SiO2(101) surface in the α-cristobalite phase with a silanol number of 4.9 OH/nm² (single silanols), etch step (*O)3SiF + NH3(g) → (*O)2SiF(NH2) + *OH (NH3 breaking the Si-O back bond), 1.63 nm² cell by r²SCAN+rVV10 → ZPE(TS) − ZPE(adsorbed reactant) -0.04 eV, ΔE_ZPE of the transition state vs. separated reactants 0.06 eV, ΔZPE_ads (before reaction) 0.1 eV, ΔE_ZPE for forming the product from the separated reactants 0.07 eV
clean Si(001)-(2×1), reaction SiH2Br2(g) → SiH2Br* + Br* (dissociative adsorption; the two halves go to the two atoms of one dimer) at whichever two nearby dimer atoms give the lowest path (bare Si and bare Si), 2.36 nm² cell by r²SCAN+rVV10 → zero-point correction to Ea from the adsorbed state -0.01 eV, ΔE_ZPE of the TS with respect to the separated reactants 0.00 eV, ΔE_ZPE of adsorption, prior to reaction 0.01 eV, difference in zero-point energy between the product and the separated reactants (product minus reactants) 0.02 eV
hydroxylated m-ZrO2(001) (7.5 bridging OH nm⁻²), reaction O-H* + MoO2Cl2 → O-MoO2Cl* + HCl (first ligand exchange), 1.07 nm² cell by r²SCAN+rVV10 → zero-point correction to Ea from the adsorbed state -0.13 eV, ΔE_ZPE of the TS with respect to the separated reactants -0.08 eV, ΔE_ZPE of adsorption, prior to reaction 0.04 eV, ZPE(separated products) − ZPE(separated reactants) -0.11 eV
clean Si(001)-2×1, strained by −3.0% in its plane, reaction P (adatom) + Si (top layer) → P (top layer) + Si (adatom) (an adatom's exchange into the top layer), 2.22 nm² cell by r²SCAN+rVV10 → ZPVE correction to the activation barrier -0.03 eV, zero-point vibrational energy (ZPVE) correction to the reaction energy -0.01 eV
H-terminated Si(111) except at the reaction site, reaction Cl* + H* → HCl(g) (recombinative desorption) at two neighbouring top atoms (Si-Cl and Ge-H), 1.15 nm² cell by r²SCAN+rVV10 (remark: the saddle may be that of another motion) → ZPVE correction to the activation barrier -0.04 eV
H-covered GaN(0001)-2×2 with N adatoms, reaction GaCl3(g) + H* → GaCl2* + HCl(g) (exchange with a surface group; the molecule's Cl atom bonds to the surface group's H atom, and the rest of the molecule stays on the surface) at a surface N adatom, 1.05 nm² cell by r²SCAN+rVV10 (remark: the saddle may be that of another motion) → zero-point correction to Ea from the adsorbed state -0.13 eV, ΔE_ZPE of the TS with respect to the separated reactants -0.10 eV
hydroxylated anatase TiO2(001), with 4.7 terminal OH per nm², etch step HBr(g) → Br (on 1 Ti) + H (on 1 O) (HBr splitting its H-Br bond, starting over Ti and O), 1.28 nm² cell by r²SCAN+rVV10 → zero-point vibrational energy correction to the barrier from the adsorbed state -0.05 eV, ZPVE correction to the saddle-point energy relative to isolated reactants -0.02 eV, zero-point vibrational energy correction to the adsorption energy before reaction 0.03 eV, reaction ZPE change, ΔZPE_rxn (product minus separated reactants) 0.12 eV
bare α-MoO3(010), ligand transfer O* + SF4 → O-SF3* + F*, which hands F to a top Mo atom (originally bonded to 6 O), 1.29 nm² cell by r²SCAN+rVV10 (remark: the slab may be too thin) → zero-point vibrational energy correction to the barrier from the adsorbed state 0.00 eV, ZPVE correction to the saddle-point energy relative to isolated reactants 0.02 eV, zero-point vibrational energy correction to the adsorption energy before reaction 0.02 eV, reaction ZPE change, ΔZPE_rxn (product minus separated reactants) 0.03 eV
β-Si3N4(0001) surface with 6.0 NH2/nm² and 6.0 NH/nm², reaction N-H* + SiMe3(NMe2) → N-SiMe3* + HNMe2 (first ligand exchange), 1.50 nm² cell by r²SCAN+rVV10 → zero-point correction to Ea from the adsorbed state -0.03 eV, ΔE_ZPE of the TS with respect to the separated reactants -0.03 eV, ΔE_ZPE of adsorption, prior to reaction 0.00 eV, ZPE(separated products) − ZPE(separated reactants) 0.04 eV
otherwise clean Si(001)-2×1 in which the first atom's dimer partner is one Sb atom, reaction H* + H* → H2(g) (recombinative desorption) at neighbouring atoms of two dimers in one row (Si-H and Si-H), 2.36 nm² cell by r²SCAN+rVV10 (remark: a bare dimer is flat rather than buckled in some state) → ZPVE correction to the activation barrier -0.10 eV, zero-point energy correction to the reaction energy to the separated products -0.16 eV
adsorbate-free Ir(111), etch step NF3(g) → F (on 1 Ir) + NF2 (on 1 Ir) (NF3 breaking its N-F bond), 1.02 nm² cell by r²SCAN+rVV10 → zero-point vibrational energy correction to the barrier from the adsorbed state -0.03 eV, ZPVE correction to the saddle-point energy relative to isolated reactants -0.02 eV, zero-point vibrational energy correction to the adsorption energy before reaction 0.01 eV, reaction ZPE change, ΔZPE_rxn (product minus separated reactants) -0.03 eV
Ta(110) with a terrace F coverage of 0.8 nm⁻², etch step *TaOF2 + *F → TaOF3(g) (the Ta is an adatom, and takes F from the terrace), 1.23 nm² cell by r²SCAN+rVV10 (remark: its electronic state is in doubt) → zero-point vibrational energy correction to the activation barrier 0.00 eV
clean amorphous HfO2 surface, ligand transfer O* + TiF4 → O-TiF3* + F*, which hands F to a top Hf atom (originally bonded to 5 O), 1.19 nm² cell by r²SCAN+rVV10 (remark: a ligand has nearly transferred in the adsorbed state; one patch of a glass that a learned potential made) → zero-point vibrational energy correction to the barrier from the adsorbed state -0.01 eV, zero-point vibrational energy correction to the adsorption energy before reaction 0.05 eV
clean (110) surface of W, reaction BCl3 → BCl2* + Cl* (dissociative adsorption), 1.13 nm² cell by r²SCAN+rVV10 → zero-point correction to Ea from the adsorbed state -0.03 eV, ΔE_ZPE of the TS with respect to the separated reactants -0.04 eV, ΔE_ZPE of adsorption, prior to reaction -0.01 eV, difference in zero-point energy between the product and the separated reactants (product minus reactants) -0.03 eV
fluorinated rutile GeO2(110), with 5.6 terminal F and 5.6 bridging F per nm², etch step *GeF2 + HF(g) → *GeF2-F + H (on 1 O) (HF splitting its H-F bond), at a site with one Ge that starts bonded to O at 1.84, O at 1.84, O at 1.86, O at 1.86, F at 1.92 and F at 1.92 Å, 1.07 nm² cell by r²SCAN+rVV10 (remark: other bonds change too; sensitive to the slab's thickness) → ZPE(TS) − ZPE(adsorbed reactant) -0.04 eV, ΔE_ZPE of the transition state vs. separated reactants 0.02 eV
Ge(100) 2×1 with both atoms of every dimer bearing one Cl, etch step (*Ge)2GeCl2 + HCl(g) → (*Ge)GeCl3 + *GeH (HCl breaking the Ge-Ge back bond; once the site has reacted with 1 Cl2), 1.28 nm² cell by r²SCAN+rVV10 (remark: includes the strain of a crowded layer) → zero-point vibrational energy correction to the barrier from the adsorbed state -0.02 eV, ZPVE correction to the saddle-point energy relative to isolated reactants 0.01 eV, zero-point vibrational energy correction to the adsorption energy before reaction 0.03 eV, reaction ZPE change, ΔZPE_rxn (product minus separated reactants) 0.06 eV